First-principles data

Calculations on the point defect Ru$_{Al}$ in corundum (alumina) (charge +2, spin 3/2, about C3 symmetry, nucleus: O with 1 Ru at 1.89 Å and 3 Al at 1.91 to 2.06 Å, 1.89 Å from the atom with the most spin, mean of 3 alike) with PBEsol on HSE06 geometries yield an isotropic hyperfine parameter a for ¹⁷O of -2.48 MHz, a ¹⁷O anisotropic hfi parameter (A∥ − a)/2 of 5.68 MHz, a ¹⁷O nuclear quadrupole coupling e²Qq/h of -2.99 MHz and a local spin population from Voronoi analysis of 0.208 electrons.
With r²SCAN on HSE06 geometries, we obtain for the point defect Zn$_{Ge}$ in rutile germanium dioxide [#136] (charge -1, spin 1/2, about D2h symmetry, nucleus: O with 2 Ge at 1.84 to 1.87 Å and 1 Zn at 1.95 Å, 1.95 Å from the atom with the most spin, mean of 4 alike) (remark: in a test radical the isotropic part was over 25% off the all-electron value) an isotropic hyperfine parameter a for ¹⁷O of -38.4 MHz and a ¹⁷O anisotropic hfi parameter (A∥ − a)/2 of -26.0 MHz.
Calculations on a Ga$_{Hf}$-W$_{Hf}$ pair in ordered Hf$_{0.5}$Zr$_{0.5}$O$_2$ [#7] (polar orthorhombic phase, Hf and Zr in alternate (001) planes, charge -2, spin 3/2, about C1 symmetry, nucleus: O with 1 Hf at 2.03 Å and 2 Zr at 2.03 to 2.15 Å, 2.86 Å from the atom with the most spin) with PBEsol on HSE06 geometries yield an isotropic hyperfine parameter a for ¹⁷O of -8.21 MHz, a ¹⁷O anisotropic hfi parameter (A∥ − a)/2 of -0.86 MHz, a ¹⁷O nuclear quadrupole coupling e²Qq/h of 0.86 MHz and a local spin population from Voronoi analysis of 0.036 electrons.
With HSE06, we obtain for an Y$_{La}$-H$_{i}$ pair in hexagonal lanthanum oxide [#164] (charge 0, spin 1/2, about Cs symmetry, nucleus: O with 4 La at 2.36 to 2.44 Å and 1 H at 2.45 Å, 2.45 Å from the atom with the most spin, mean of 2 alike) (remark: this charge is never the stable one) an isotropic hyperfine parameter a for ¹⁷O of -12.1 MHz, a ¹⁷O anisotropic hfi parameter (A∥ − a)/2 of -10.3 MHz, a ¹⁷O nuclear quadrupole coupling e²Qq/h of -0.48 MHz, an EFG asymmetry parameter η of 0.70, a local spin population from Voronoi analysis of 0.057 electrons and a spin-up minus spin-down s occupation in the atom's PAW sphere of 0.002 electrons.
With PBEsol on HSE06 geometries, we obtain for the point defect Hg$_{Mg}$ in magnesium oxide (charge +1, spin 1/2, about D4h symmetry, nucleus: O with 5 Mg at 1.99 to 2.12 Å and 1 Hg at 2.29 Å, 2.29 Å from the atom with the most spin, mean of 2 alike) an isotropic hyperfine parameter a for ¹⁷O of 5.14 MHz, a ¹⁷O anisotropic hfi parameter (A∥ − a)/2 of 0.95 MHz, a ¹⁷O nuclear quadrupole coupling e²Qq/h of -1.17 MHz and a local spin population from Voronoi analysis of -0.009 electrons.
With DD-PBE0 on HSE06 geometries, we obtain for C on Si's site next to Zr on Si's site in α-quartz SiO2 [P3221] (charge +1, spin 1/2, about C1 symmetry, nucleus: O with 1 Si at 1.68 Å, with the most spin) an isotropic hyperfine parameter a for ¹⁷O of -53.9 MHz, a ¹⁷O anisotropic hfi parameter (A∥ − a)/2 of -137 MHz, a ¹⁷O nuclear quadrupole coupling e²Qq/h of -15.9 MHz and a local spin population from Voronoi analysis of 0.939 electrons.
With HSE06, we obtain for a F$_{O}$-H$_{i}$ pair in zircon (ZrSiO$_4$) (charge -1, spin 1/2, about C1 symmetry, nucleus: O with 1 Si at 1.65 Å and 2 Zr at 2.17 to 2.25 Å, 4.49 Å from the atom with the most spin) an isotropic hyperfine parameter a for ¹⁷O of -6.25 MHz, a ¹⁷O anisotropic hfi parameter (A∥ − a)/2 of -0.35 MHz, a local spin population from Voronoi analysis of 0.002 electrons, a spin-up minus spin-down s occupation in the atom's PAW sphere of 0.001 electrons and a spin-up minus spin-down p occupation in the atom's PAW sphere of 0.001 electrons.
With HSE06, we obtain for a Ta$_{Hf}$-H$_{i}$ pair in baddeleyite-type hafnium oxide (charge -1, spin 1/2, about C1 symmetry, nucleus: O with 3 Hf at 2.08 to 2.24 Å, 1 H at 2.16 Å and 1 Ta at 2.17 Å, 2.17 Å from the atom with the most spin) an isotropic hyperfine parameter a for ¹⁷O of 3.23 MHz, a ¹⁷O anisotropic hfi parameter (A∥ − a)/2 of -3.25 MHz, a ¹⁷O nuclear quadrupole coupling e²Qq/h of -1.50 MHz, an EFG asymmetry parameter η of 0.60, a local spin population from Voronoi analysis of 0.033 electrons and a spin-up minus spin-down p occupation in the atom's PAW sphere of 0.005 electrons.
With DD-PBE0 on HSE06 geometries, we obtain for the point defect Pd$_{Ti}$ in rutile titanium dioxide [#136] (charge -2, spin 1, about D2h symmetry, nucleus: O with 2 Ti at 1.86 Å and 1 Pd at 2.16 Å, 2.16 Å from the atom with the most spin, mean of 4 alike) an isotropic hyperfine parameter a for ¹⁷O of -27.9 MHz, a ¹⁷O anisotropic hfi parameter (A∥ − a)/2 of -7.01 MHz, a ¹⁷O nuclear quadrupole coupling e²Qq/h of -2.69 MHz and a local spin population from Voronoi analysis of 0.086 electrons.
With r²SCAN on HSE06 geometries, we obtain for a N$_{O}$-Si$_{Hf}$ pair in zircon-type hafnium silicate (charge 0, spin 1/2, about Cs symmetry, nucleus: O with 1 Si at 1.63 Å and 2 Hf at 2.11 to 2.27 Å, 2.92 Å from the atom with the most spin, mean of 2 alike) (remark: in a test radical the isotropic part was over 25% off the all-electron value) an isotropic hyperfine parameter a for ¹⁷O of -5.32 MHz and a ¹⁷O anisotropic hfi parameter (A∥ − a)/2 of -2.94 MHz.
With r²SCAN on HSE06 geometries, we obtain for a La$_{Zr}$-Y$_{Zr}$ pair in monoclinic zirconia [#14] (charge -1, spin 1/2, about C1 symmetry, nucleus: O with 1 O at 2.14 Å, 3 Zr at 2.21 to 2.25 Å and 1 Y at 2.48 Å, 2.14 Å from the atom with the most spin) (remark: this charge is never the stable one; in a test radical the isotropic part was over 25% off the all-electron value) an isotropic hyperfine parameter a for ¹⁷O of -83.5 MHz and a ¹⁷O anisotropic hfi parameter (A∥ − a)/2 of -62.4 MHz.
With HSE06, we obtain for the point defect Mo$_{Ga}$ in β-gallium oxide (charge +2, spin 1/2, on the Ga site with 6 O at a mean 2.00 Å, about Cs symmetry, nucleus: O with 3 Ga at 1.91 to 2.11 Å and 1 Mo at 2.09 Å, 2.09 Å from the atom with the most spin, mean of 2 alike) an isotropic hyperfine parameter a for ¹⁷O of -0.03 MHz, a ¹⁷O anisotropic hfi parameter (A∥ − a)/2 of -3.45 MHz, a ¹⁷O nuclear quadrupole coupling e²Qq/h of -2.20 MHz, an EFG asymmetry parameter η of 0.28, a local spin population from Voronoi analysis of 0.029 electrons and a spin-up minus spin-down p occupation in the atom's PAW sphere of 0.008 electrons.
With r²SCAN on HSE06 geometries, we obtain for the point defect Re$_{Ti}$ in antiferrodistortive strontium titanate (charge +1, spin 1, about C1 symmetry, nucleus: O with 1 Re at 1.93 Å, 1 Ti at 2.04 Å and 2 Sr at 2.69 to 2.70 Å, 1.93 Å from the atom with the most spin) (remark: some of the distortion may be the host's own; in a test radical the isotropic part was over 25% off the all-electron value) an isotropic hyperfine parameter a for ¹⁷O of -3.57 MHz and a ¹⁷O anisotropic hfi parameter (A∥ − a)/2 of -5.39 MHz.
Calculations on Ag on Zn's site next to Ga on Zn's site in wurtzite ZnO [P63mc] (charge +1, spin 1/2, about C1 symmetry, nucleus: O with 3 Zn at 1.94 to 1.99 Å and 1 Ag at 2.08 Å, 2.08 Å from the atom with the most spin) with PBEsol on HSE06 geometries yield an isotropic hyperfine parameter a for ¹⁷O of -9.11 MHz, a ¹⁷O anisotropic hfi parameter (A∥ − a)/2 of -20.1 MHz, a ¹⁷O nuclear quadrupole coupling e²Qq/h of -1.61 MHz and a local spin population from Voronoi analysis of 0.126 electrons.
Calculations on a H$_{i}$-H$_{i}$ pair in bixbyite yttrium oxide (charge +1, spin 1/2, about C1 symmetry, nucleus: O with 4 Y at 2.26 to 2.32 Å and 1 H at 2.43 Å, 2.43 Å from the atom with the most spin) with PBEsol on HSE06 geometries (remark: this charge is never the stable one) yield an isotropic hyperfine parameter a for ¹⁷O of -13.1 MHz, a ¹⁷O anisotropic hfi parameter (A∥ − a)/2 of -12.0 MHz, a ¹⁷O nuclear quadrupole coupling e²Qq/h of -1.31 MHz and a local spin population from Voronoi analysis of 0.076 electrons.